DFT results

Formula, Symmetry, Functional, Formation energy [eV per atom], lab value
cesium bismuth bromide Cs3BiBr6, P42/m, DFT (r2SCAN), -1.63, -
Ba-Zn-Bi compound Ba2ZnBi2, Ibam, r2SCAN+rVV10, -0.94, -
KAu3S2, P-3m1, DFT (r2SCAN), -0.49, -
Rb2PdAs2, Cmcm, r2SCAN+rVV10, -0.61, -
Cs2Ag3BH4, P3, r2SCAN+rVV10, -0.23, -
Th-Pd-In compound Th2Pd2In, P4/mbm, DFT (r2SCAN), -0.84, -
lithium cobalt phosphide LiCoP, P4/nmm, DFT (r2SCAN), -0.65, -
lithium strontium calcium oxide Li6SrCa2O6, R-3, DFT (r2SCAN), -2.40, -
Li2Te, F-43m, hybrid DFT (HSE06), -1.02, Li2Te (Fm-3m): formation enthalpy -85 kcal/mol (298 K)
TlBrO3, R3m, DFT (r2SCAN), -0.22, "TlBrO3 (phase not stated): formation enthalpy -32.6 kcal/mol (single crystal, 298 K)"
thallium gallium arsenide TlGaAs2, Pmn21, r2SCAN+rVV10, -0.15, -
sodium calcium gold phosphide NaCaAu2P2, P-3m1, DFT (r2SCAN), -0.73, -
Cs2CuSb, Cmcm, hybrid DFT (HSE06), -0.40, -
lithium magnesium palladium germanide Li5Mg3Pd5Ge5, R3m, DFT (r2SCAN), -0.51, -
calcium cobalt boride CaCoB4, Cmmm, DFT (PBEsol), -0.40, -
potassium strontium bismuth oxide KSrBi2O6, I-42m, DFT (PBEsol), -1.55, -